Computed values

Au$_3$Al$_2$ (R$\bar{3}$m) by DFT-LDA (remark: doubtful: it includes the strain energy of another functional's geometry) → energy of formation -0.3 eV per atom
Mg$_3$Pd$_4$In$_2$ (P$\bar{3}$m1), neutral Pd-on-In antisite, 36-atom cell by HSE06 hybrid DFT → density of states within about 0.4 eV of the Fermi level 0.300 states/eV per atom
palmierite-type K$_2$PbMo$_2$O$_8$ by DD-PBE0 → calculated band gap 5.6 eV
MgPd$_2$Zn$_5$ (C2/m) by BEEF-vdW (remark: doubtful) → density of states within about 0.4 eV of the Fermi level 0.281 states/eV per atom
Re$_3$SnS$_4$Te$_4$ (R3m), P-for-S substitution (next to 3 Re), 1 in 16 by r2SCAN+D3(BJ) → density of states within about 0.4 eV of the Fermi level 0.400 states/eV per atom
Rb$_2$NaP (P6$_3$/mmc), neutral P-site vacancy, 32-atom cell, from the pure elements by HSE06 hybrid DFT (remark: doubtful: it includes the strain energy of another functional's geometry) → defect formation energy 2.5 eV
Nb$_3$TiC$_2$Ge$_2$ (P3m1) by DFT (PBEsol) → elastic constant C33 278.8 GPa, elastic constant C44 157.9 GPa, Poisson's ratio (Hill average) 0.298, longitudinal speed of sound in a polycrystal 6.497 km/s, transverse speed of sound in a polycrystal 3.485 km/s, elastic Debye temperature 483.2 K
Ba$_2$TaRuO$_6$ (Fm$\bar{3}$m), In-for-Ta substitution, 1 in 4 by DFT-LDA (remark: doubtful: it includes the strain energy of another functional's geometry) → substitution energy 6.5 eV
BaInP (Pnma), Sb substituting for P, 1 in 8 by r2SCAN meta-GGA → substitution energy 0.3 eV
Cs$_2$NaCrF$_6$ (Fm$\bar{3}$m) by HSEsol → calculated band gap 5.6 eV
Ta$_5$Ru$_6$Cu (Immm), neutral Ru-site vacancy (14-fold site), 24-atom cell by DFT (PBEsol) → density of states within about 0.4 eV of the Fermi level 0.486 states/eV per atom
Ca$_2$MgNi$_2$ (C2/m) by r2SCAN meta-GGA → density of states within about 0.4 eV of the Fermi level 0.472 states/eV per atom
TiV$_2$SnO (Cmcm) by r2SCAN meta-GGA → mean distance from V to its 2 nearest neighbours 2.048 Å
Cu$_2$CdSiS$_2$Se$_2$(110) surface (Fmm2), 8.3 Å film by r2SCAN+SOC (remark: doubtful: it includes the strain energy of another functional's geometry) → surface energy 0.7 J/m²
tetragonal SrHfO$_3$ (I4/mcm), Ag-for-Sr substitution, 1 in 6 by DFT (PBEsol) → net spin moment of the cell 0.998 μB, largest spin moment on one atom 0.176 μB
TiCr$_3$C$_2$Si$_2$ (P3m1), Cl-for-C substitution (next to 3 Cr and 3 Ti), 1 in 8 by r2SCAN meta-GGA (remark: doubtful) → density of states within about 0.4 eV of the Fermi level 0.550 states/eV per atom, spin polarisation near the Fermi level -1.05 %, net spin moment of the cell 8.713 μB, largest spin moment on one atom 2.174 μB